First-principles data

formula & space group & theory & remark & top zone-centre optical mode [cm⁻¹] \\
\hline
Sr$_{2}$SiO$_{4}$ & Fddd & rigid-ion Morse (force field) & without LO-TO splitting & 885 \\
SrLaIr$_{2}$Ga$_{2}$ & P-3m1 & SevenNet-0 (machine-learned potential) & without LO-TO splitting & 205 \\
Ca$_{2}$YAu$_{2}$AgIn$_{3}$ & Amm2 & MACE-MPA-0 (machine-learned potential) & without LO-TO splitting & 161 \\
BaZnIn$_{4}$ & Cmcm & DFT-PBEsol & without LO-TO splitting & 162 \\